formula; space group; system; functional; remark; result
GaScAlN3; I4mm, tetragonal; (110) slab, t_film = 6.5 Å; DFT-PBEsol; -; "mean distance to the nearest neighbour 2.030 Å; distance between the film's outermost nuclei 4.434 Å; shortest distance between two atoms 1.961 Å"
HfO2; P42/nmc; (100) surface, 7.2 Å film; DFT (LDA); doubtful: it includes the strain energy of another functional's geometry; surface energy 1.45 J/m²
ordered Ga0.5In0.5P; C2/m, monoclinic; -; DFT-PBE; -; density of states within about 0.4 eV of the Fermi level 0.466 states/eV per atom
half-Heusler SnPtZr; -; (110) slab, t_film = 11.3 Å; DFT-r2SCAN; -; surface energy 1.92 J/m²